Simulation summary

According to PW6B95-D3(BJ)//ωB97X-D3(BJ), the pre-reaction complex of the gas-phase ligand exchange TaH(CH3)2Cl2 + BH3 → TaH2(CH3)Cl2 + BH2CH3 (singlet spin state) (remark: not checked against measurements) has a relative enthalpy ΔH at 298 K (isolated reactants taken as zero) of -155.4 kJ/mol. According to ωB97M-V//ωB97X-D3(BJ), the reactant adduct in the vapor-phase protolysis step Ti(CH3O)2I2 + CH3OH → Ti(CH3O)3I + HI (singlet spin state) (remark: not checked against measurements) has a relative enthalpy ΔH at 298 K (isolated reactants taken as zero) of -59.8 kJ/mol. According to PW6B95-D3(BJ)//ωB97X-D3(BJ), the reactant adduct in the vapor-phase protolysis step SiBr(OH)3 + H2O → Si(OH)4 + HBr (singlet spin state) (remark: not checked against measurements) has a relative enthalpy ΔH at 298 K (isolated reactants taken as zero) of -26.4 kJ/mol. At the ωB97M-V//ωB97X-D3(BJ) level, the reactant complex of the gas-phase ligand exchange InH2F + BH3 → InH3 + BH2F (singlet) (remark: not checked against measurements) shows a relative enthalpy ΔH at 298 K (isolated reactants taken as zero) of -108.2 kJ/mol. According to ωB97M-V//ωB97X-D3(BJ), a ligand-exchange intermediate for NbH2Cl3(g) + BH3(g) → NbH3Cl2(g) + BH2Cl(g) (spin singlet, original and newly formed bonds coexisting) (remark: not checked against measurements) has a relative enthalpy ΔH at 298 K (isolated reactants taken as zero) of -91.4 kJ/mol. At the PW6B95-D3(BJ)//ωB97X-D3(BJ) level, the pre-reaction complex of the gas-phase ligand exchange W(CH3)6 + AlCl3 → W(CH3)5Cl + Al(CH3)Cl2 (singlet spin state) (remark: not checked against measurements) shows a relative enthalpy ΔH at 298 K (isolated reactants taken as zero) of -58.2 kJ/mol. At the PBE0-D3(BJ)//ωB97X-D3(BJ) level, the product complex of the gas-phase abstraction Pt(CH3)2(cod) + O → Pt(cyclo[CH2CH2CHCHCH2CHCHCH])(CH3)2 + OH (triplet; cod: 1,5-cyclooctadiene) (remark: not checked against measurements) shows a relative enthalpy ΔH at 298 K (isolated reactants taken as zero) of -134.7 kJ/mol. At the PW6B95-D3(BJ)//ωB97X-D3(BJ) level, the reactant complex of the gas-phase abstraction MoHCp(CO)3 + NH2 → MoCp(CO)3 + NH3 (doublet) (remark: not checked against measurements) shows a relative enthalpy ΔH at 298 K (isolated reactants taken as zero) of -12.4 kJ/mol.